{"compound": "bare Ru(0001) vs. methylated amorphous SiO₂ standing in for SiOCH, σ(Si-CH₃) = 2.8 nm⁻², σ(OH) = 1.4 nm⁻²", "system": "initial uptake of bis(ethylcyclopentadienyl)ruthenium after the inhibitor 1,3-dimethylimidazol-2-ylidene (100 Pa; a layer with a one-molecule gap in each cell wherever it stays), precursor partial pressure 10 Pa", "method": "transition-state theory on r2SCAN+rVV10 (no better than guessing on published processes)", "remark": "this method missed its lab check on sticking probabilities; first steps on ideal surfaces, not a film's selectivity; one patch of a glass that a learned potential made; the slab may have a lower form; this approach missed its lab check on selectivity; uptake on Ru(0001) is rough; uptake on SiOCH may be too high", "log10 of the uptake rate ratio of Ru(0001) to SiOCH at 250 °C": 15.3, "log10 of the uptake rate ratio of Ru(0001) to SiOCH at 350 °C": 12.0}
{"compound": "HF/α-Al₂O₃(0001) adsorption system (10.2 molecules nm⁻², initially clean surface)", "system": "surface unit cell of 1.37 nm²", "method": "HSE06//r2SCAN+rVV10", "remark": "a rebuilt layer, which a real surface needn't reach", "E_VBM − E_vac for the upper half of the slab [eV]": -8.54, "conduction band minimum of the slab's upper half relative to vacuum [eV]": -1.74}